Calculated properties

At the r2SCAN level, a Si vacancy defect in hafnon (HfSiO₄) (net spin 1 μB at charge -1 and 2 μB at charge -2, in a metastable form at charge -2) (remark: one charge is never the lowest (negative U); a lower electronic state was found; this method missed its lab check) shows a double acceptor level (-/2-) above E_v of 5.18 eV and a double acceptor level (-/2-) below E_c of 0.81 eV. At the r²SCAN+rVV10 level, Ti substituting for B in free-standing single-layer h-BN (remark: the electrons may not be bound; such values missed their lab check) shows an acceptor ionization energy (0/-) of 4.58 eV and a CTL (0/-1) w.r.t. vacuum of -1.46 eV. According to harmonic transition-state theory on rev-vdW-DF2, the elementary step C₂H₄* + O* → CH₂CH* + OH* on Mo(111) (remark: this method missed its lab check on barriers) has a 200 °C forward rate constant per site at unit coverages, log10(k/s⁻¹) of 2.0, a 300 °C forward rate constant per site at unit coverages, log10(k/s⁻¹) of 3.8, a 400 °C forward rate constant per site at unit coverages, log10(k/s⁻¹) of 5.2 and a common logarithm of the rate constant of the back reaction in s⁻¹ per site, at 300 °C and unit coverages of 8.4. At the optB88-vdW//PBE0-D3(BJ) level, the gas-phase reaction Al(CH3CH(CH2)CH3)F2 → Al(CH3)F2 + CH3CHCH2 (remark: the same calculation in ωB97M-V missed its lab check) shows a molar reaction enthalpy at 298 K of 71.3 kJ mol⁻¹. According to RPBE//r²SCAN+rVV10, the reaction Sc* + 3 F* + 3 Al(CH3)3(g) → Sc vacancy + Sc(CH3)3(g) + 3 AlF(CH3)2(g) at a top Sc atom (originally bonded to 6 F) on ScF3(100) at its sixfold site (1.62 nm² cell) (remark: r2SCAN+rVV10 missed its lab check on which materials etch; includes a rearrangement of the surface; the vacancy's form may be peculiar to r2SCAN+rVV10) has an overall reaction energy per atom removed of 5.93 eV. According to B2GP-PLYP-D3(BJ)//ωB97X-D3(BJ), the gas-phase dissociative ionization e⁻ + FeCpCl → FeCl + Cp⁺ + 2 e⁻ (remark: not checked against measurements; a ground state's spin is unsure) has a 0 K thermochemical limit for the reaction of 11.96 eV. According to PBEsol on HSE06 geometries, Al-site B in wurtzite AlN (space group P6₃mc) (charge +1, spin 1/2, about Cs symmetry, nucleus: Al with 4 N at 1.86 to 1.88 Å, 1.88 Å from the atom with the most spin, mean of 2 alike) has a Voronoi atomic spin population ρ of 0.002 electrons. According to rev-vdW-DF2, the step from cyclo[C(CHCH₃)CHCHCHCH]* and O* (initial state) to cyclo[C(CHCH₂)CHCHCHCH]* and OH* (final state) on the Rh(211) facet (remark: not checked against measurements) has a reaction energy at infinite separation of the adsorbed species of -0.46 eV. At the RPBE ΔSCF on r²SCAN+rVV10 geometries level, an N atom (in C6H18N3Si; bonded to 2 C and Si; N-C 1.45 Å, N-Si 1.72 Å) of reacted SiH(NMe2)3 (split into C6H18N3Si (on Si) and H (on Ni)) on bare NiSi(010), in the setting Pnma, whose b is the shortest axis (coverage 0.89 per nm²) (remark: not checked against measurements; the thin slab distorts; the surface is metastable, as it has a lower form; other products may be lower; the hole is probably overscreened in this small cell) shows a N 1s CLS (ref.: N bonded to 2 C and Si in SiH(NMe2)3 gas, WF of adsorbate-free surface added) of 0.06 eV. At the ωB97M-V//ωB97X-D3(BJ) level, the capture of a free electron by vapor-phase IrI(CO)₃ with dissociation to IrI(CO)₂⁻ + CO (remark: not checked against measurements) shows a 0 K thermochemical limit for the reaction of -0.63 eV. At the B2GP-PLYP-D3(BJ)//ωB97X-D3(BJ) level, the gas-phase dissociative electron attachment e⁻ + n-C3F7OCH3 → CF3CF2CF2OCH2⁻ + H (parent molecule: heptafluoropropyl methyl ether) (remark: not checked against measurements) shows a 0 K thermochemical limit for the reaction of 3.20 eV. At the r²SCAN+rVV10 level, Bi_S point defect in suspended monolayer 1T-HfS₂ (remark: a further charge may be stable) shows a charge state with the lowest formation energy at midgap E_F of 1 e. According to PW6B95-D3(BJ)//ωB97X-D3(BJ), the gas-phase silylation Zn(C2H5)2 + SiHCl3 → Zn(SiCl3)(C2H5) + C2H6 (remark: not checked against measurements) has a ΔH‡(298 K) relative to separated reactants on the singlet surface of 130.3 kJ mol⁻¹. According to PBEsol ΔSCF on r²SCAN+rVV10 geometries, an O atom (bonded to H and C, and to Hf of the surface; donating an H bond to O) of intact adsorbed acetylacetone (enol) on monoclinic HfO₂(1̄11) hydroxylated to 2.3 bridged and 2.3 terminal OH groups/nm² (coverage 0.76 per nm²) (remark: not checked against measurements; at best metastable, as a reacted form is lower; a bond of the surface opens) has a core-level O 1s binding-energy shift (relative to O bonded to H and C in gaseous Hacac) of -1.29 eV. At the ωB97M-V/SMD//B3LYP-D4 with no outer waters level, the aqueous conversion of [Ga(CH3N5)2(OH)2(H2O)2]⁺ (octahedral, singlet, ligand bound by 2 ring N, protonated at ring N ×2) to [Ga(CH3N5)2(OH)2]⁺ (tetrahedral, singlet, ligand bound by 2 ring N, protonated at ring N ×2) (balanced by liquid water; ligand, in any protonation state: 5-aminotetrazolate) (remark: not checked against measurements) shows a standard Gibbs energy change at 25 °C of -3.9 kJ mol⁻¹. According to RPBE//rev-vdW-DF2, the reaction CH3CHCH2* + O* → CH2CHCH2* + OH* on Cu(111) (remark: a lower minimum lies just before the saddle) has an E_TS − E_IS, with the reactants adsorbed separately as the initial state of 0.43 eV. At the PBE0-D3(BJ)//ωB97X-D3(BJ) level, the gas-phase dissociative electron attachment e⁻ + SiH2(iPr) → SiH2⁻ + iPr (remark: not checked against measurements) shows a 0 K thermochemical limit for the reaction of 1.30 eV. At the PBEsol on r²SCAN+rVV10 geometries level, the (213̄0)-plane 180° domain wall of wz-Al₀.₅₈₃Ga₀.₄₁₇N (an IDB* with a kink every 2½ cells, whose step moves those kinks, one random arrangement of 216 sites) (remark: not checked against measurements) shows a domain wall formation energy per unit area of 325 mJ/m². According to HSE06 on r²SCAN+rVV10 geometries, a free-standing (110) film of 7 cation layers cut from tetragonal (P42/nmc) Hf0.5Zr0.5O2 (indexed on a 3.6 × 3.6 × 5.2 Å cell, Hf and Zr in alternate planes, bare) (remark: not checked against measurements) has an E(parent bulk) − E(monoclinic P21/c bulk) of 124.8 meV per cation. At the r2SCAN level, an O atom (neighbours Zn at 1.96 Å (which has 4 O), In at 2.05 Å (4 O), In at 2.14 Å (5 O); 2.45 Å from the defect) at an O vacancy (charge +2; the missing O was bonded to 2 In and 1 Ga; nearest metals In at 2.2 Å, Ga at 2.5 Å, In at 2.5 Å, Zn at 3.4 Å and In at 3.9 Å) in amorphous In-Ga-Zn-O (In:Ga:Zn = 1:1:2) (remark: not checked against measurements; a learned potential made the glass; includes a lasting rearrangement of the glass; without the cell's charged background, about 0.2 eV higher per unit of positive charge; with the core hole its sign may differ) shows an initial-state oxygen 1s core-electron binding energy minus its mean value in the film without defects of -0.28 eV and an initial-state ΔBE(O 1s) vs. the same atom without the defect of 0.56 eV. At the transition-state theory on rev-vdW-DF2//r²SCAN+rVV10 level, MoF6 adsorbed on a full inhibitor layer of butylphosphonic acid (bound by BuPO3H2 + OH* → PC4H10O3* + H2O; 3.4 per nm²), less one molecule per cell, on a-SiO₂ slab with 4.1 surface OH per nm² (1.45 nm² cell, gas at 10 Pa) (remark: not checked against measurements; one patch of a glass that a learned potential made; the slab has a lower form; with estimated vibrations) shows a log10 of the equilibrium fractional coverage of the molecular (non-dissociated) precursor state at 400 °C, ignoring its reactions of -8.6. According to PBE0-D3(BJ), the gas-phase reaction PCl2Br → PCl2 + Br has a DH_298 (bond dissociation enthalpy) of 253.9 kJ mol⁻¹ and an entropy of reaction at 298 K and 1 bar of 129 J/(mol K). According to B2GP-PLYP-D3(BJ)//ωB97X-D3(BJ), the gas-phase dissociation Zr(OEt)4 → Zr(OEt)3 + OEt (remark: not checked against measurements; a structure keeps a stray imaginary mode) has a bond dissociation energy (BDE) at 0 K of 4.92 eV. At the PBEsol + Landauer transport level, iridium in place of aluminum at an asymmetric 52.2° Σ75 (3 4̄ 0)/(2 1̄1 10) grain boundary in IrAl with the CsCl structure (lowest arrangement found, 2.98 antisite atoms per nm²) (remark: the same calculation in r2SCAN missed its lab check on pure metals' clean boundaries; may not be converged) shows a Sharvin-corrected specific resistance of 7.79 fΩ m², a mean electron reflectivity of 71.7 % and a conductance per area from the Landauer formula of 0.09209 ×10¹⁵ S/m².